{"compound": "MnBiO₄ (manganese bismuth oxide)", "space_group": "I4₁/amd", "system": "(110)-oriented surface, thickness t = 5.1 Å", "method": "HISS", "electron affinity [eV]": 5.22}
{"compound": "CdZnSeTe", "space_group": "Cc", "system": "(010) surface, 17.2 Å film", "method": "optB88-vdW", "electron affinity [eV]": 4.30}
{"compound": "SrSnTeO6", "space_group": "P312", "system": "(11-20) surface, 8.0 Å film", "method": "SCAN+rVV10", "electron affinity [eV]": 4.92}
{"compound": "Mo₂S₂SeTe", "system": "two-dimensional structure", "method": "DFT (LDA)", "remark": "doubtful", "electron affinity [eV]": 3.84}
{"compound": "YScSb₂ (yttrium scandium antimonide)", "system": "(001)-cut slab, parent-cubic {110} orientation, thickness of about 8 Å, with replacement of the outermost antimony by phosphorus", "method": "DFT (r2SCAN)", "electron affinity [eV]": 3.27}
{"compound": "PbSe₂ (lead selenide)", "space_group": "Pa3̄", "system": "(110)-oriented surface, thickness t = 5.1 Å", "method": "HSE12", "electron affinity [eV]": 3.21}
{"compound": "TlPO3", "space_group": "P21/c", "system": "(001) surface, 18.1 Å film", "method": "HSE12s", "electron affinity [eV]": 2.32}
{"compound": "CuSnBiTe₃ (copper tin bismuth telluride)", "space_group": "P2₁/m", "system": "(010)-oriented surface, thickness t = 8.5 Å", "method": "vdW-DF2", "electron affinity [eV]": 4.01}
{"compound": "GaB₂As₂Sb", "space_group": "Imm2", "system": "(100)-oriented surface, thickness t = 3.5 Å", "method": "mBEEF", "electron affinity [eV]": 3.88}
{"compound": "HgGeS", "space_group": "P3m1", "system": "(112̄0)-oriented surface, thickness t = 5.3 Å", "method": "DFT (PBEsol)", "electron affinity [eV]": 4.42}
{"compound": "In₂GaAl₂As₅ (indium gallium aluminum arsenide)", "space_group": "Imm2", "system": "(010)-oriented surface, thickness t = 8.3 Å", "method": "HISS+SOC", "electron affinity [eV]": 3.84}
{"compound": "BaSiF₆", "space_group": "Fm3̄m", "system": "(110)-oriented surface, thickness t = 12.1 Å", "method": "hybrid DFT (HSE06)", "electron affinity [eV]": 2.05}
{"compound": "Cd₃Zn₃S₄Se₂", "space_group": "C2", "system": "(100)-oriented surface, thickness t = 12.1 Å", "method": "hybrid DFT (HSE06)", "electron affinity [eV]": 3.83}
{"compound": "In2Al2AsSb3", "space_group": "P1", "system": "(010) surface, 4.4 Å film", "method": "optPBE-vdW", "electron affinity [eV]": 3.85}
{"compound": "CaMnF₆ (calcium manganese fluoride)", "space_group": "C2/m", "system": "(100)-oriented surface, thickness t = 11.7 Å", "method": "vdW-DF-cx", "electron affinity [eV]": 5.67}
{"compound": "Cs₂ThI₆ (cesium thorium iodide)", "space_group": "P3̄m1", "system": "(0001)-oriented surface, thickness t = 13.7 Å", "method": "r2SCAN+D4", "electron affinity [eV]": 2.60}
{"compound": "GaTe (gallium telluride)", "space_group": "R3̄m", "system": "two-dimensional structure, 1-layer-thick film", "method": "HISS", "remark": "doubtful: this k-mesh is coarse for a metal", "electron affinity [eV]": 3.57}
{"compound": "In₅N₂As₂Sb", "space_group": "R3m", "system": "(112̄0)-oriented surface, thickness t = 4.0 Å", "method": "DFT (PBEsol)", "electron affinity [eV]": 3.84}
{"compound": "ordered Mg₀.₅Zn₀.₅O", "space_group": "P4/nmm", "system": "(100)-oriented surface, thickness t = 6.0 Å", "method": "hybrid DFT (HSE06)", "electron affinity [eV]": 3.26}
{"compound": "Mg2CdHgTe4", "space_group": "P3m1", "system": "(11-20) surface, 4.6 Å film", "method": "hybrid DFT (HSE06)", "electron affinity [eV]": 3.06}
{"compound": "ordered LiBr₀.₅I₀.₅", "space_group": "I4̄2d", "system": "(110)-oriented surface, thickness t = 4.3 Å", "method": "DFT (r2SCAN)", "electron affinity [eV]": 1.70}
{"compound": "RaAg₂SnSe₄ (radium silver tin selenide)", "space_group": "I222", "system": "(100)-oriented surface, thickness t = 10.5 Å", "method": "DFT (PBEsol)", "remark": "doubtful: the cells may differ in a second way, such as a distortion that only some of them made, so their differences needn't come from the stated change", "electron affinity [eV]": 4.28}
{"compound": "PtGeTe", "space_group": "P2₁3", "system": "(001)-oriented surface, thickness t = 9.4 Å", "method": "hybrid DFT (HSE06)", "electron affinity [eV]": 4.63}
{"compound": "KHO", "space_group": "P2₁/c", "system": "(010)-oriented surface, thickness t = 7.9 Å", "method": "DFT (PBEsol)", "electron affinity [eV]": 1.04}
{"compound": "Ca₂PbBr₆ (calcium lead bromide)", "space_group": "P3̄1m", "system": "(101̄0)-oriented surface, thickness t = 12.6 Å", "method": "DFT (LDA)", "electron affinity [eV]": 3.25}
{"compound": "Pb₃SnO₆ (lead tin oxide)", "space_group": "R3̄", "system": "(112̄0)-oriented surface, thickness t = 11.9 Å", "method": "DFT (LDA)", "electron affinity [eV]": 4.57}
{"compound": "diamond cubic Si", "system": "(311)-oriented surface, 16.4 Å thick hydrogen-passivated film", "method": "DFT (r2SCAN)", "electron affinity [eV]": 3.81}
{"compound": "orthorhombic perovskite LuCoO₃", "system": "(100)-oriented surface, thickness t = 5.4 Å", "method": "DFT (r2SCAN)", "electron affinity [eV]": 4.43}
{"compound": "TlHfS₂F", "space_group": "P2₁/m", "system": "(010)-oriented surface, thickness t = 3.6 Å", "method": "HSE12", "electron affinity [eV]": 3.52}
{"compound": "SrCF", "space_group": "C2/m", "system": "(010)-oriented surface, thickness t = 6.1 Å", "method": "DFT (PBEsol)", "electron affinity [eV]": 1.03}
{"compound": "Al2Se5", "space_group": "C2/m", "system": "sheet, 4 layers", "method": "rVV10", "electron affinity [eV]": 4.23}
{"compound": "Ga₃B₂NP₄", "space_group": "R3m", "system": "(112̄0)-oriented surface, thickness t = 3.4 Å", "method": "DFT (PBEsol)", "electron affinity [eV]": 3.94}